First-principles data

When Mo$_{2}$Ag$_{2}$CuAl$_{3}$ (space group P4mm, tetragonal) is calculated with PET-OMat-S (machine-learned potential), the bulk modulus B is 133 GPa.
We ran GGA-PBEsol on ZrNi$_{7}$ (space group P-6m2, hexagonal) and found that its bulk modulus B is 203 GPa.